HSE06 run on HfZrO4 (P-1), tungsten-on-hafnium substitution (W(Hf)), an ordered alloy (remark: spin-orbit coupling matters here, and is left out; less sure for a partly filled d or f shell; the host's gap may be too narrow) finished: E(2+/+) - E_VBM = 2.90 eV, E_CBM - E(2+/+) = 2.55 eV, E(+/0) - E_VBM = 3.51 eV, E_CBM - E(+/0) = 1.94 eV, E(0/-) - E_VBM = 5.15 eV, E_CBM - E(0/-) = 0.30 eV
r²SCAN run on an extra Cu atom in amorphous TiSi2O6, mean over cells' lowest sites (remark: not checked against measurements; a learned potential made the glass) finished: E(2+/+) - E_VBM = 0.74 eV
r2SCAN with HSE06 band edges run on ferroelectric LiNbO3 (R3c), interstitial Ru (remark: a lower state may be missing; less sure for a partly filled d or f shell; an unsure finite-size correction; a charge may not be stable; the host's gap is unsure; the guest may have taken a host atom's site) finished: E(4+/3+) - E_VBM = 2.74 eV, E_CBM - E(4+/3+) = 2.29 eV
r²SCAN run on diamond cubic Si (Fd-3m), Ag on Si's site, in its lowest form at each charge (remark: the spin is unsure; one charge would lose its carrier to a band) finished: E(-/2-) - E_VBM = 0.93 eV, pressure coefficient of the (-1/-2) transition level relative to the valence band maximum = 4 meV/GPa, d[E_C − ε(-1/-2)]/dP = -21 meV/GPa